First-principles data

formula	symmetry	system	theory	remark	result
non-polar orthorhombic (Pbcn) HfO2 with La on 6.25% of the cation sites and F on 3.12% of the anion sites	-	stress-free, one quasi-random Hf30La2O62F2 cell	LDA	not checked against measurements	E − E_Pca2_1 111.0 meV per formula unit
MoO(NH2)Cl(a) + H(a) → MoO(NH2)(a) + HCl(a) step on a β-Mo2N(001) slab with both Mo and N in the terminating layer	-	-	RPBE//rev-vdW-DF2	only an estimate, as no saddle converged	energy barrier measured from the isolated adsorbed reactants 3.30 eV
CH3CHCH(a) → CH3CCH(a) + H(a) step on the C49-TiSi2(021) slab terminated by Si (bulk cell with a < c < b)	-	-	rev-vdW-DF2	-	TS C···H distance (bond cleavage) 1.65 Å; rigid-slab imaginary frequency at the first-order saddle point, given as a positive number 826 cm-1; net adsorbate charge at the transition state from Bader analysis -1.86 e; zero-point energy correction to the forward activation energy -0.19 eV
CHC(O)CC(C)O* + O* -> CC(O)CC(C)O* + OH* on Mo (321)	-	-	r2SCAN+rVV10//rev-vdW-DF2	not checked against measurements	reaction energy at infinite separation of the adsorbed species 0.86 eV
gas-phase dissociation SiMeBr → SiBr + CH3	-	-	r2SCAN-D4//ωB97X-D3(BJ)	not checked against measurements	bond dissociation energy at 0 K 2.85 eV
low quartz (SiO2)	-	Pt_Si center, charge 0, spin 1, about C2 symmetry, nucleus: O with 1 Si at 1.63 Å and 1 Pt at 1.89 Å, 1.89 Å from the atom with the most spin, mean of 2 alike	r2SCAN on HSE06 geometries	-	nuclear quadrupole coupling constant of ¹⁷O -6.06 MHz; net unpaired spin inside the atomic Voronoi polyhedron 0.228 electrons
amorphous ternary oxide containing indium and zinc in a mole ratio of 1 to 1	-	O atom (bonded to 2 In and 2 Zn at 2.02 to 2.17 Å), defect-free, quenched sample 1	r2SCAN	such values missed their lab check; a learned potential made the glass	¹⁷O C_Q -2.61 MHz; asymmetry parameter of the nuclear quadrupole interaction 0.62
N2H4 adsorbed on fluorinated monoclinic HfO2(001), with 7.6 bridging F per nm²	-	coverage 0.95 per nm², intact	ωB97M-V//r2SCAN+rVV10	not checked against measurements; one of several forms of this termination; the surface is metastable, as it has a lower form	adsorption energy E_ads (negative = exothermic) -2.16 eV
Ti adatom on a freestanding h-BN monolayer	-	-	r2SCAN+rVV10	not checked against measurements	q = 0 formation energy w.r.t. hcp Ti 4.03 eV
the aqueous cleavage of the Ge-Sn bond of GeF3-SnH3 (a cluster model of GeSn) by water	-	3 further explicit waters, in pure water, an alternative to the lowest path found, associative path	ωB97M-V/SMD//B3LYP-D4	this method missed its lab check	Gibbs energy of activation at 25 °C taken as the largest increase from the reactants or any preceding minimum 176.7 kJ/mol
gas-phase ion-pair formation e⁻ + Al(OiPr) → Al⁺ + OiPr⁻ + e⁻	-	-	B2GP-PLYP-D3(BJ)//ωB97X-D3(BJ)	not checked against measurements	reaction threshold energy from thermochemistry at 0 K 9.24 eV
bare NiAl(110)	-	reaction H2 → H* + H*, 0.92 nm² cell	rev-vdW-DF2//r2SCAN+rVV10	r2SCAN+rVV10 missed its lab check on barriers	activation barrier relative to the adsorbed state 0.11 eV; ΔETS (vs. separated reactants) 0.20 eV
sinoite (Si2ON2)	-	F_O center	DD-RSH-CAM	this charge state isn't settled	dNN(F–Si) at q = -2 1.74 Å; F dopant offset from the lattice site at q = -2 1.61 Å; dNN(F–Si) at q = -4 1.73 Å; F dopant offset from the lattice site at q = -4 1.61 Å
amorphous MoO3 surface bearing 4.1 OH groups per square nanometer, a model of the native oxide on Mo metal	-	tetrakis(ethylmethylamido)hafnium adsorbed, 1.46 nm² cell, gas at 10 Pa	transition-state theory on rev-vdW-DF2//r2SCAN+rVV10	not checked against measurements; an electron probably moves on adsorption; one patch of a glass that a learned potential made	log10 θeq of the intact molecule at 250 °C, neglecting reactions 0.0
β-Si3N4(0001) with 6.0 NH2 and 6.0 NH per nm²	-	surface N atom (bonded to H and Si, and to Hf of the adsorbate; accepting an H bond from N; 0.1 Å above the adsorbate-free surface's top heavy atom) beside the adsorbed product of the step N-Hf(NEtMe)3* + N2H4 → N-Hf(NEtMe)2(NHNH2)* + HNEtMe (earlier: Hf(NEtMe)4 binds at N-H and loses NEtMe as HNEtMe), coverage 0.67 per nm²	HSE06 ΔSCF on r2SCAN+rVV10 geometries	its lab check passed, but had no case like this; the product may have lower forms	N 1s binding energy (referenced to the vacuum level of the adsorbate-free surface, calibrated to one measured line) 400.35 eV; nitrogen 1s core-electron binding energy shift (ΔCEBE) from the same level in the substrate -0.09 eV
gas-phase dissociative electron attachment e⁻ + GaMe3(AsH3) → GaMe3⁻ + AsH3	-	-	ωB97M-V//ωB97X-D3(BJ)	not checked against measurements	reaction threshold energy from thermochemistry at 0 K 0.40 eV
reaction Rh(CH2CHCH2)3(g) + SiH4(g) → Rh(CH2CHCH2)2(SiH3)(g) + CH3CHCH2(g)	-	-	ωB97X-D3(BJ)	-	newly formed Rh–Si bond distance in product 1 2.28 Å; Mayer bond order of the first product's new rhodium–silicon bond 0.89; first product's Hirshfeld charge on rhodium 0.23 e; distance between the newly bonded H and C atoms in the second product 1.10 Å; H-C Mayer BO (bond formed, product 2) 0.96
amorphous ternary oxide containing indium and zinc in a mole ratio of 1 to 5	-	interstitial H (charge 0; as H on metal; nearest metals Zn at 1.7 Å, Zn at 1.8 Å, Zn at 2.9 Å, Zn at 3.2 Å and Zn at 3.2 Å)	HSE06 on r2SCAN geometries	not checked against measurements; a learned potential made the glass; this form is never the stable one in HSE06	square root of the second central moment of the full EPR spectrum due to In, Ga and H hyperfine interactions 14.2 mT; square root of the second central moment of the full EPR spectrum due to In, Ga and H hyperfine interactions without the nucleus contributing most 6.1 mT; participation ratio P of the spin distribution (~150-atom cell, whole cell = 1) 0.048
glassy InGaZnO4	-	O atom (bonded to 1 In, 1 Ga and 1 Zn; to 2 In, 1 Ga and 1 Zn without the defect; 3.12 Å from the defect) at an O vacancy (charge 0; the missing O was bonded to 2 In, 1 Ga and 1 Zn; nearest metals In at 1.9 Å, Zn at 2.0 Å, Ga at 2.0 Å, In at 2.1 Å and Zn at 3.3 Å)	LAK on r2SCAN geometries	such values missed their lab check; a learned potential made the glass	¹⁷O C_Q 4.37 MHz
a-InGaZnO (In:Ga:Zn = 2:2:1)	-	O atom (bonded to 2 In and 1 Ga; 2.79 Å from the defect) at interstitial H (charge -1; as H on metal; nearest metals In at 1.9 Å, In at 1.9 Å, Zn at 3.0 Å, Ga at 3.3 Å and In at 3.4 Å)	HSE06 on r2SCAN geometries	such values missed their lab check; a learned potential made the glass; usually not the lowest form at this charge; the sign means little, as η is near 1	¹⁷O C_Q -4.09 MHz
the gas-phase reaction CuCp(PH3) → CuCp + PH3	-	-	PBE0-D3(BJ)	this method missed its lab check	bond dissociation enthalpy (BDE) at 298 K 179.7 kJ/mol; ΔS of reaction at T = 298 K and p = 1 bar 150 J/(mol K)
reaction AlCpCl* → Al(Cp)* + Cl* on Al-terminated Al3Ta(110)	-	-	RPBE//rev-vdW-DF2	-	activation energy (Ea) relative to the adsorbed reactant state 0.35 eV
tetragonal Al3 Os2	I4/mmm	r2SCAN structure	HSE06 + Boltzmann transport with a constant mean free path	not checked against measurements	transverse orbital magnetoresistance Δρ/ρ at Bλ = 100 T nm (averaged over three axes) 0.39 %; transverse orbital magnetoresistance Δρ/ρ at Bλ = 1000 T nm (averaged over three axes) 21 %; three-axis-averaged longitudinal orbital magnetoresistance at Bλ = 100 T·nm 0.12 %; three-axis-averaged longitudinal orbital magnetoresistance at Bλ = 1000 T·nm 7.2 %
wurtzite AlN(0001) capacitor with short-circuited Mo(111) electrodes	-	8 cation planes thick, bcc Mo strained to fit the film, abrupt single-domain model	r2SCAN+rVV10	not checked against measurements; an electrode reconstructed	out-of-plane polarisation at the film centre normalised to the bulk value 100 %